PBEsol run on polar orthorhombic (Pca21) HfO2 with Mg on 3.12% of the cation sites and Nb on 6.25% of the cation sites, stress-free, one quasi-random Hf29Nb2MgO64 cell, uniform polarization reversal through the tetragonal structure (remark: not checked against measurements) finished: transition-state energy for polarization switching, relative to the initial polar state = 67.0 meV per formula unit, end-point energy difference of the switching path (final minus initial) at fixed dopant arrangement = -1.1 meV per formula unit, ferroelectric polarization Ps along c, half of the total reversal 2P_s = 54.4 μC/cm2
r2SCAN run on wz-AlN:Mg,Zr with 8.33% Mg and 8.33% Zr as percentages of all cation sites, (0001) film at -1% biaxial strain, one quasi-random Al40Mg4Zr4N48 cell, lowest unconstrained path found for polarization reversal in 48 formula units (remark: not checked against measurements) finished: transition-state energy for polarization switching, relative to the initial polar state = 79.9 meV per formula unit
PBEsol run on wurtzite Al0.67Sc0.33N with Si on 8.33% of the cation sites and C on 8.33% of the anion sites, stress-free, one quasi-random Al28Sc16Si4C4N44 cell, lowest unconstrained path found for polarization reversal in 48 formula units (remark: not checked against measurements) finished: transition-state energy for polarization switching, relative to the initial polar state = 61.7 meV per formula unit
PBEsol run on polar orthorhombic (Pca21) HfO2 with Y on 6.25% of the cation sites and H on 3.12% of the anion sites, stress-free, one quasi-random Hf30Y2O62H2 cell, lowest unconstrained path found for polarization reversal in 32 formula units (remark: not checked against measurements) finished: transition-state energy for polarization switching, relative to the initial polar state = 46.2 meV per formula unit
PBEsol run on Sr/Ta co-substituted Pca2₁ ZrO2 (Sr on 6.25% of cation sites, Ta on 12.5% of cation sites), stress-free, one quasi-random Zr26Ta4Sr2O64 cell, uniform polarization reversal with oxygen crossing the cation planes, through Pbcm (remark: not checked against measurements) finished: transition-state energy for polarization switching, relative to the initial polar state = 135.6 meV per formula unit, end-point energy difference of the switching path (final minus initial) at fixed dopant arrangement = 1.6 meV per formula unit, ferroelectric polarization Ps along c, half of the total reversal 2P_s = 72.4 μC/cm2
HSE06 on r2SCAN+rVV10 geometries run on Ba/Ta co-substituted Pca2₁ Hf0.5Zr0.5O2 (Ba on 3.12% of cation sites, Ta on 6.25% of cation sites), stress-free, one quasi-random Zr15Hf14Ta2BaO64 cell, uniform polarization reversal through the tetragonal structure (remark: not checked against measurements) finished: transition-state energy for polarization switching, relative to the initial polar state = 48.5 meV per formula unit
HSE06 on r2SCAN+rVV10 geometries run on Pca2₁ ZrO2 with 3.12% La on cation sites and 1.56% H on anion sites, stress-free, one quasi-random Zr31LaO63H cell, uniform polarization reversal with the polar and spacer layers swapping roles (remark: not checked against measurements) finished: transition-state energy for polarization switching, relative to the initial polar state = 46.9 meV per formula unit
HSE06 on r2SCAN+rVV10 geometries run on polar orthorhombic (Pca21) ZrO2 with Zn on 3.12% of the cation sites and Mo on 3.12% of the cation sites, stress-free, one quasi-random Zr30ZnMoO64 cell, uniform polarization reversal with oxygen crossing the cation planes, through Pbcm (remark: not checked against measurements) finished: transition-state energy for polarization switching, relative to the initial polar state = 156.4 meV per formula unit
HSE06 on r2SCAN+rVV10 geometries run on wz-AlN:B,La with 8.33% B and 8.33% La as percentages of all cation sites, stress-free, one quasi-random Al40B4La4N48 cell, lowest unconstrained path found for polarization reversal in 48 formula units (remark: not checked against measurements) finished: transition-state energy for polarization switching, relative to the initial polar state = 51.7 meV per formula unit
r2SCAN run on Y-doped wurtzite AlN with Y on 8.33% of cation sites, (0001) film at -3% biaxial strain, one quasi-random Al44Y4N48 cell, uniform polarization reversal through the layered hexagonal structure (remark: not checked against measurements) finished: transition-state energy for polarization switching, relative to the initial polar state = 614.9 meV per formula unit, end-point energy difference of the switching path (final minus initial) at fixed dopant arrangement = 0.8 meV per formula unit
LDA run on polar orthorhombic (Pca21) HfO2 with Er on 6.25% of the cation sites and compensating vacancies on 1.56% of the O sites, (111) film at 0% biaxial strain, one quasi-random Hf30Er2O63 cell, lowest unconstrained path found for polarization reversal in 32 formula units (remark: not checked against measurements) finished: transition-state energy for polarization switching, relative to the initial polar state = 51.0 meV per formula unit
HSE06 on r2SCAN+rVV10 geometries run on wz-GaN:Li,Zr with 8.33% Li and 16.7% Zr as percentages of all cation sites, stress-free, one quasi-random Ga36Zr8Li4N48 cell, uniform polarization reversal through the layered hexagonal structure (remark: not checked against measurements) finished: transition-state energy for polarization switching, relative to the initial polar state = 263.2 meV per formula unit
HSE06 on r2SCAN+rVV10 geometries run on wz-GaN:Ca,Nb with 33.3% Ca and 16.7% Nb as percentages of all cation sites, stress-free, one quasi-random Ga24Ca16Nb8N48 cell, uniform polarization reversal through the layered hexagonal structure (remark: not checked against measurements) finished: transition-state energy for polarization switching, relative to the initial polar state = 129.9 meV per formula unit
HSE06 on r2SCAN+rVV10 geometries run on polar orthorhombic (Pca21) Hf0.5Zr0.5O2 with Er on 6.25% of the cation sites and compensating vacancies on 1.56% of the O sites, (111) film at -2% biaxial strain, one quasi-random Hf15Zr15Er2O63 cell, uniform polarization reversal with oxygen crossing the cation planes, through Pbcm (remark: not checked against measurements) finished: transition-state energy for polarization switching, relative to the initial polar state = 163.5 meV per formula unit
r2SCAN run on Ge/Ce co-substituted Pca2₁ ZrO2 (Ge on 3.12% of cation sites, Ce on 3.12% of cation sites), stress-free, one quasi-random Zr30GeCeO64 cell, uniform polarization reversal with oxygen crossing the cation planes, through Pbcm (remark: not checked against measurements) finished: transition-state energy for polarization switching, relative to the initial polar state = 148.4 meV per formula unit, end-point energy difference of the switching path (final minus initial) at fixed dopant arrangement = 1.2 meV per formula unit, ferroelectric polarization Ps along c, half of the total reversal 2P_s = 73.7 μC/cm2
r2SCAN+rVV10 run on wurtzite AlN with Ca on 2.08% of the cation sites and O on 2.08% of the anion sites, stress-free, one quasi-random Al47CaN47O cell, lowest unconstrained path found for polarization reversal in 48 formula units (remark: not checked against measurements) finished: transition-state energy for polarization switching, relative to the initial polar state = 86.2 meV per formula unit